Hf4SbAs3Bi4 (I4mm)
functional: r²SCAN
remark: doubtful: the cell and its end members may not have kept one structure
HfAsBi–HfSbBi mixing energy (P4/nmm endmembers as reference): 22.14 meV/atom